{"formula": "Hg3MgTe4", "sg": "P-43m", "xc": "GGA-PBEsol", "longitudinal acoustic velocity (polycrystalline average) [km/s]": 2.884, "polycrystalline transverse sound velocity [km/s]": 1.370, "θD^el [K]": 141.2}
{"formula": "Ge4MoV", "sg": "C2/m", "xc": "GGA-PBEsol", "longitudinal acoustic velocity (polycrystalline average) [km/s]": 6.347, "polycrystalline transverse sound velocity [km/s]": 3.934, "θD^el [K]": 528.8}
{"formula": "C4HfTa3", "sg": "Pm-3m", "xc": "PET-OMat-S (machine-learned potential)", "longitudinal acoustic velocity (polycrystalline average) [km/s]": 6.216, "polycrystalline transverse sound velocity [km/s]": 3.649, "θD^el [K]": 533.5}
{"formula": "AuBa4Cu3", "sg": "P-6m2", "xc": "GGA-PBEsol", "longitudinal acoustic velocity (polycrystalline average) [km/s]": 2.334, "polycrystalline transverse sound velocity [km/s]": 1.230, "θD^el [K]": 125.3}
{"formula": "In2MgSr", "sg": "Fm-3m", "xc": "LDA", "longitudinal acoustic velocity (polycrystalline average) [km/s]": 3.324, "polycrystalline transverse sound velocity [km/s]": 1.643, "θD^el [K]": 186.4}
{"formula": "CsCl-type FeSi", "case": "under 3 GPa pressure", "xc": "PET-OMAD-S (machine-learned potential)", "longitudinal acoustic velocity (polycrystalline average) [km/s]": 7.890, "polycrystalline transverse sound velocity [km/s]": 4.367, "θD^el [K]": 670.6, "experimental value": "FeSi (phase not stated) at ambient pressure: Debye temperature = 680 K (from elastic constants, calculated from measured elastic constants)"}
{"formula": "Zn6Se5S", "sg": "P31m", "xc": "GGA-PBEsol", "longitudinal acoustic velocity (polycrystalline average) [km/s]": 4.506, "polycrystalline transverse sound velocity [km/s]": 2.364, "θD^el [K]": 281.8}
{"formula": "AgCr4NiTe8", "sg": "F-43m", "xc": "PET-OMat-S (machine-learned potential)", "longitudinal acoustic velocity (polycrystalline average) [km/s]": 3.348, "polycrystalline transverse sound velocity [km/s]": 1.524, "θD^el [K]": 173.4}
{"formula": "Al6SbAsTe4", "sg": "C2/m", "xc": "r²SCAN", "longitudinal acoustic velocity (polycrystalline average) [km/s]": 4.559, "polycrystalline transverse sound velocity [km/s]": 2.549, "θD^el [K]": 295.1}
{"formula": "CuGaGe", "sg": "F-43m", "xc": "PET-OMat-S (machine-learned potential)", "longitudinal acoustic velocity (polycrystalline average) [km/s]": 3.936, "polycrystalline transverse sound velocity [km/s]": 1.718, "θD^el [K]": 225.2}
{"formula": "In3GaAl2Sb6", "sg": "Cm", "xc": "MACE-MPA-0 (machine-learned potential)", "longitudinal acoustic velocity (polycrystalline average) [km/s]": 3.793, "polycrystalline transverse sound velocity [km/s]": 2.022, "θD^el [K]": 210.1}
{"formula": "HfRuCoSi", "sg": "F-43m", "xc": "GGA-PBEsol", "longitudinal acoustic velocity (polycrystalline average) [km/s]": 5.293, "polycrystalline transverse sound velocity [km/s]": 2.432, "θD^el [K]": 341.2}
{"formula": "AlCoHfRu", "sg": "F-43m", "xc": "HSE06", "longitudinal acoustic velocity (polycrystalline average) [km/s]": 6.002, "polycrystalline transverse sound velocity [km/s]": 3.539, "θD^el [K]": 481.9}
{"formula": "Mg2SeTe", "sg": "R-3m", "xc": "GGA-PBEsol", "longitudinal acoustic velocity (polycrystalline average) [km/s]": 4.810, "polycrystalline transverse sound velocity [km/s]": 2.847, "θD^el [K]": 330.4}
{"formula": "BaLaO6SrTa", "sg": "R3", "xc": "GGA-PBEsol", "longitudinal acoustic velocity (polycrystalline average) [km/s]": 5.300, "polycrystalline transverse sound velocity [km/s]": 2.695, "θD^el [K]": 361.0}
{"formula": "MgNi3S4", "sg": "P-43m", "xc": "MACE-MPA-0 (machine-learned potential)", "longitudinal acoustic velocity (polycrystalline average) [km/s]": 4.076, "polycrystalline transverse sound velocity [km/s]": 2.039, "θD^el [K]": 256.1}
{"formula": "Ba2CaSi6", "sg": "R-3", "xc": "GGA-PBEsol", "longitudinal acoustic velocity (polycrystalline average) [km/s]": 5.375, "polycrystalline transverse sound velocity [km/s]": 3.153, "θD^el [K]": 363.4}
{"formula": "AuCoMnPt", "sg": "Pmmm", "xc": "GGA-PBEsol", "remark": "not the ground state", "longitudinal acoustic velocity (polycrystalline average) [km/s]": 4.509, "polycrystalline transverse sound velocity [km/s]": 2.397, "θD^el [K]": 331.8}
{"formula": "CuRu", "sg": "Amm2", "xc": "GGA-PBEsol", "longitudinal acoustic velocity (polycrystalline average) [km/s]": 5.761, "polycrystalline transverse sound velocity [km/s]": 2.828, "θD^el [K]": 407.7}
{"formula": "Ir2Mg", "sg": "Fd-3m", "xc": "MACE-MPA-0 (machine-learned potential)", "longitudinal acoustic velocity (polycrystalline average) [km/s]": 4.271, "polycrystalline transverse sound velocity [km/s]": 2.042, "θD^el [K]": 269.4}
{"formula": "ScPdNiIn", "sg": "F-43m", "xc": "MACE-MPA-0 (machine-learned potential)", "longitudinal acoustic velocity (polycrystalline average) [km/s]": 4.396, "polycrystalline transverse sound velocity [km/s]": 2.124, "θD^el [K]": 277.6}
{"formula": "HfNbRuZn", "sg": "I4/mmm", "xc": "GGA-PBEsol", "longitudinal acoustic velocity (polycrystalline average) [km/s]": 4.620, "polycrystalline transverse sound velocity [km/s]": 2.112, "θD^el [K]": 279.5}
{"formula": "CoGa2Nb", "sg": "P4/mmm", "xc": "GGA-PBEsol", "longitudinal acoustic velocity (polycrystalline average) [km/s]": 5.625, "polycrystalline transverse sound velocity [km/s]": 2.944, "θD^el [K]": 409.9}
{"formula": "HfO8Sn2Zr", "sg": "Immm", "xc": "GGA-PBEsol", "longitudinal acoustic velocity (polycrystalline average) [km/s]": 6.801, "polycrystalline transverse sound velocity [km/s]": 3.634, "θD^el [K]": 521.7}
{"formula": "La3OSc", "sg": "Pm-3m", "xc": "PET-OMAD-S (machine-learned potential)", "longitudinal acoustic velocity (polycrystalline average) [km/s]": 3.533, "polycrystalline transverse sound velocity [km/s]": 1.635, "θD^el [K]": 184.7}
{"formula": "BaLaO6RuSr", "sg": "R3", "xc": "PBE0", "remark": "not the ground state", "longitudinal acoustic velocity (polycrystalline average) [km/s]": 5.587, "polycrystalline transverse sound velocity [km/s]": 2.747, "θD^el [K]": 371.4}
{"formula": "AgSnY2", "sg": "Fm-3m", "xc": "PET-OMAD-S (machine-learned potential)", "longitudinal acoustic velocity (polycrystalline average) [km/s]": 3.788, "polycrystalline transverse sound velocity [km/s]": 1.866, "θD^el [K]": 215.7}
{"formula": "BeCdGeS2O2", "sg": "C2", "xc": "GGA-PBEsol", "longitudinal acoustic velocity (polycrystalline average) [km/s]": 5.096, "polycrystalline transverse sound velocity [km/s]": 2.799, "θD^el [K]": 371.1}
{"formula": "AgCaSbSr", "sg": "F-43m", "xc": "GGA-PBEsol", "longitudinal acoustic velocity (polycrystalline average) [km/s]": 3.759, "polycrystalline transverse sound velocity [km/s]": 2.181, "θD^el [K]": 237.7}
{"formula": "In2PbI5Cl", "sg": "P1", "xc": "GGA-PBEsol", "longitudinal acoustic velocity (polycrystalline average) [km/s]": 1.706, "polycrystalline transverse sound velocity [km/s]": 0.818, "θD^el [K]": 80.92}
{"formula": "Br2CsK", "sg": "Fm-3m", "xc": "PET-OMat-S+D3(BJ) (machine-learned potential)", "longitudinal acoustic velocity (polycrystalline average) [km/s]": 2.541, "polycrystalline transverse sound velocity [km/s]": 1.286, "θD^el [K]": 130.1}
{"formula": "GaMgSiY3", "sg": "I4/mmm", "xc": "HSE06", "longitudinal acoustic velocity (polycrystalline average) [km/s]": 4.583, "polycrystalline transverse sound velocity [km/s]": 2.424, "θD^el [K]": 280.9}